DFT results

* PtGe2 [Pnnm], (010) surface, 15.5 Å film: AM05 D(E) averaged from about 0.2 eV below to about 0.2 eV above E<sub>F</sub> 0.442 states/eV per atom
* Ta, film with its surfaces parallel to the (001) planes, film thickness ~10 Å: optB86b-vdW calculated band gap 0.00 eV
* Pd<sub>2</sub>GeSi [Pmc2<sub>1</sub>, orthorhombic], Al<sub>Si</sub>, 1/8 substitution: MACE-MPA-0 (machine-learned potential) substitution energy -0.63 eV
* BiSbSeTe<sub>2</sub> [R3m, rhombohedral]: LDA atomic volume 30.1 A^3/atom
* W<sub>3</sub>Ge<sub>2</sub>Si<sub>4</sub>, film with its surfaces parallel to the (100) planes, ~12 Å thick ({112} of the parent tetragonal lattice), outermost Si replaced by Ta: PBE vacuum work function 2.98 eV
* La<sub>3</sub>Sc<sub>2</sub>GaTe<sub>9</sub> [P31m, trigonal]: PBE+D3(BJ) (remark: doubtful: the cell and its end members may not have kept one structure) ΔH<sub>mix</sub> relative to LaScTe<sub>3</sub> (P3m1) and LaGaTe<sub>3</sub> (P3m1) 6.165 meV atom⁻¹
* Cs2TlFeF6 [Fm-3m], (110) surface, 13.3 Å film: PBE surface energy γ 0.18 J/m^2
* monoclinic ZrO<sub>2</sub>(0 1 0) surface [P2<sub>1</sub>/c, monoclinic], 10.5 Å thick: PBE ionization potential (IP) 3.65 eV
* MoSiC<sub>2</sub> [P6<sub>3</sub>mc, hexagonal]: PBE D(E) averaged from about 0.2 eV below to about 0.2 eV above E<sub>F</sub> 0.357 states/eV per atom, G<sub>VRH</sub> 101.0 GPa, Hill Young's modulus E<sub>H</sub> 261.4 GPa, single-crystal elastic constant C11 362.1 GPa, single-crystal elastic constant C12 146.7 GPa, single-crystal elastic constant C13 113.5 GPa
* Ga2NAs [P3m1]: PBEsol atomic volume 16.7 A^3/atom
* In<sub>2</sub>GaAs<sub>2</sub>Sb(0 1 0) surface [Imm2, orthorhombic], 13.1 Å thick: PBE electron affinity (EA) 4.12 eV
* Al6P3As2Sb [P3m1], Si substituting for As (site 2 of 2), 25% Si: PBE unit cell dimension a 3.997 Å, c lattice constant 20.05 Å, average of the 4 shortest interatomic distances from the doping site 2.484 Å, change in average atomic volume -0.170 %
* Hf<sub>8</sub>C<sub>5</sub> [R-3m, rhombohedral], W<sub>Hf</sub> (3-fold site), 1/16 substitution: PBE D(E) averaged from about 0.4 eV below to about 0.4 eV above E<sub>F</sub> 0.360 states/eV per atom
* Mo<sub>3</sub>S<sub>4</sub>SeTe [Cm, monoclinic]: r²SCAN+rVV10 conduction-band effective mass 0.63 m_e
* MgW [Cmmm, orthorhombic], neutral V<sub>W</sub>, (001) biaxial strain ε = -1.5%, 36-atom cell, Mg-rich limit: PET-OMAD-S (machine-learned potential) E<sub>f</sub> 2.57 eV
* LaSbO<sub>4</sub>(0 0 1) surface [Pbcn, orthorhombic], 7.7 Å thick: r²SCAN+D3(BJ) electron affinity (EA) 3.67 eV